{"formula": "LiAgCu", "sg": "Imm2", "case": "at the lattice parameters of AuAgCu", "xc": "DFT (LDA)", "density of states within about 0.2 eV of the Fermi level [states/eV per atom]": 0.296}
{"formula": "Hf2ScN", "sg": "P6_3/mmc", "case": "+2.4% strain along [11-20], no Poisson relaxation", "xc": "TASK", "density of states within about 0.2 eV of the Fermi level [states/eV per atom]": 0.632}
{"formula": "PtAlSi", "sg": "F-43m", "xc": "DFT (r2SCAN)", "density of states within about 0.2 eV of the Fermi level [states/eV per atom]": 0.304, "mean Fermi velocity [10⁵ m/s]": 9.891}
{"formula": "Sr3Ga2SnPb", "sg": "Imm2", "xc": "MS-PBEl", "density of states within about 0.2 eV of the Fermi level [states/eV per atom]": 0.308}
{"formula": "ZrPtNiZn", "sg": "I-4m2", "xc": "DFT-PBEsol", "density of states within about 0.2 eV of the Fermi level [states/eV per atom]": 0.634, "mean Fermi velocity [10⁵ m/s]": 4.504}
{"formula": "NbO", "sg": "Pm-3m", "case": "at a pressure of 5 GPa", "xc": "BEEF-vdW", "density of states within about 0.2 eV of the Fermi level [states/eV per atom]": 0.385}
{"formula": "LaZnN", "sg": "P4_2/mmc", "case": "at the lattice parameters of LaNiN", "xc": "DFT (r2SCAN)", "density of states within about 0.2 eV of the Fermi level [states/eV per atom]": 0.655, "Drude plasma energy (mean over directions) [eV]": 4.670, "Drude plasma energy (in the basal plane) [eV]": 5.134, "Drude plasma energy (along c) [eV]": 3.566, "resistivity times mean free path, ρλ (mean over directions) [10⁻¹⁶ Ω m²]": 11.61, "resistivity times mean free path, ρλ (in the basal plane) [10⁻¹⁶ Ω m²]": 9.827}
{"formula": "MoMnFeAl", "sg": "P4mm", "case": "(100) in-plane biaxial strain of +3.6%, no out-of-plane cell relaxation", "xc": "LAK", "density of states within about 0.2 eV of the Fermi level [states/eV per atom]": 0.342, "mean Fermi velocity [10⁵ m/s]": 2.630, "energy relative to the unstrained cell [meV/atom]": 48.86, "mean in-plane stress, positive in tension [GPa]": 15.46}
{"formula": "Cr3Si-type Mo3Sn", "case": "(001) in-plane biaxial strain of -3%, no out-of-plane cell relaxation", "xc": "HISS", "density of states within about 0.2 eV of the Fermi level [states/eV per atom]": 0.428, "energy relative to the unstrained cell [meV/atom]": 62.23, "mean in-plane stress, positive in tension [GPa]": -22.10}
{"formula": "SbAl3BAs5", "sg": "R3m", "xc": "MGGAC", "density of states within about 0.2 eV of the Fermi level [states/eV per atom]": 0.322}
{"formula": "ScZrCuZn", "sg": "P4mm", "case": "at the lattice parameters of ScZrAuZn", "xc": "DFT (r2SCAN)", "density of states within about 0.2 eV of the Fermi level [states/eV per atom]": 1.148, "mean Fermi velocity [10⁵ m/s]": 2.033, "Drude plasma energy (mean over directions) [eV]": 3.149, "Drude plasma energy (in the basal plane) [eV]": 2.986, "Drude plasma energy (along c) [eV]": 3.452, "resistivity times mean free path, ρλ (mean over directions) [10⁻¹⁶ Ω m²]": 13.25}
{"formula": "Nb3W5", "sg": "Pmm2", "xc": "N12", "density of states within about 0.2 eV of the Fermi level [states/eV per atom]": 0.817}